Calculated properties

Bis(ethylcyclopentadienyl)ruthenium adsorbed on a full inhibitor layer of methoxytrimethylsilane (bound by SiMe3(OMe) → SiC4H11O* + ½ H2; 2.5 per nm²) on bare Ru(0001) (1.57 nm² cell) was studied in transition-state theory on rev-vdW-DF2//r2SCAN+rVV10 (remark: not checked against measurements; with estimated vibrations), where its log10 of the rate constant of molecular desorption in s⁻¹ (150 °C) equals 12.4.

H2 adsorbed on a full inhibitor layer of (dimethylamino)trimethylsilane (bound by SiMe3(NMe2) + H* → SiC3H9* + C2H7N; 3.9 per nm²) on amorphous Ta2O5 with 4.7 OH per nm² (1.27 nm² cell) was studied in transition-state theory on ωB97M-V//r2SCAN+rVV10 (remark: r2SCAN+rVV10 missed its lab check on layers' densities and losses; one patch of a glass that a learned potential made; the slab has a lower form), where its log10 of the rate constant of molecular desorption in s⁻¹ (150 °C) equals 12.2, its log10 of the rate constant of molecular desorption in s⁻¹ (250 °C) equals 12.2, its log10 of the rate constant of molecular desorption in s⁻¹ (350 °C) equals 12.2 and its log10 of the rate constant of molecular desorption in s⁻¹ (450 °C) equals 12.2.

Bis(cyclopentadienyl)dimethylhafnium adsorbed on a-Al2O3 (7.2 OH/nm²) (1.11 nm² cell) was studied in transition-state theory on rev-vdW-DF2//r2SCAN+rVV10 (remark: not checked against measurements; includes a surface proton's move; one patch of a glass that a learned potential made; the slab has a lower form), where its log10 of the rate constant of molecular desorption in s⁻¹ (150 °C) equals 11.8.

H2 adsorbed on a full inhibitor layer of bis(dimethylamino)dimethylsilane (bound by SiMe2(NMe2)2 + H* → SiC4H12N* + C2H7N; 0.7 per nm²) on methylated amorphous SiO2 (a model of SiOCH), with 2.8 Si-CH3 and 1.4 OH per nm² (1.45 nm² cell) was studied in transition-state theory on rev-vdW-DF2//r2SCAN+rVV10 (remark: r2SCAN+rVV10 missed its lab check on layers' densities and losses; one patch of a glass that a learned potential made; the slab may have a lower form), where its log10 of the rate constant of molecular desorption in s⁻¹ (150 °C) equals 12.9, its log10 of the rate constant of molecular desorption in s⁻¹ (250 °C) equals 12.8, its log10 of the rate constant of molecular desorption in s⁻¹ (350 °C) equals 12.7 and its log10 of the rate constant of molecular desorption in s⁻¹ (450 °C) equals 12.7.